{"formula": "hafnium oxysulfide (HfOS)", "sg": "P213, cubic", "case": "(001) facet, slab thickness = 8.4 Å", "xc": "HSE06@PBE", "electron affinity (EA) [eV]": 2.46}
{"formula": "(010) PdNiSi2 surface", "sg": "P21/m, monoclinic", "case": "slab thickness = 5.1 Å", "xc": "PBE", "remark": "doubtful", "density of states within about 0.2 eV of the Fermi energy [states/eV per atom]": 0.370}
{"formula": "MgZn2Te3", "sg": "P3m1", "xc": "GLLB-SC", "computed energy band gap [eV]": 2.29}
{"formula": "Al4In4Te2Se3S3", "sg": "P3m1, trigonal", "xc": "LDA", "atomic volume [Å³/atom]": 26.1}
{"formula": "PZT 50/50 (Pb2ZrTiO6)", "sg": "P4mm, tetragonal", "case": "Al incorporated on the Pb sublattice (Al_Pb), substitution level 1/6", "xc": "SevenNet-0 (machine-learned potential)", "substitutional energy [eV]": -1.86}
{"formula": "(100) HfSnO4 surface", "sg": "C2/m, monoclinic", "case": "slab thickness = 10.5 Å", "xc": "HSE06@PBE", "computed energy band gap [eV]": 3.27}
{"formula": "In2VPO8", "sg": "Amm2, orthorhombic", "xc": "PBEsol", "average distance between P and its 4 nearest neighbours [Å]": 1.558}
{"formula": "Hf4ZrN5", "sg": "Immm", "case": "(010) surface, 6.8 Å film", "xc": "optB88-vdW", "computed energy band gap [eV]": 0.00}